According to r²SCAN, an O atom (bonded to 2 In and 2 Zn; 3.61 Å from the defect) at an O vacancy (charge +2; the missing O was bonded to 1 In, 1 Ga and 1 Zn; nearest metals In at 2.6 Å, Zn at 2.7 Å, Zn at 2.8 Å, Ga at 2.9 Å and In at 3.1 Å) in a-InGaZnO4 obtained at a quenching rate of 270 K ps⁻¹ (remark: such values missed their lab check; a learned potential made the glass; includes a lasting rearrangement of the glass) has a quadrupole coupling C_Q of ¹⁷O of 2.74 MHz and a field-gradient asymmetry η of 0.62.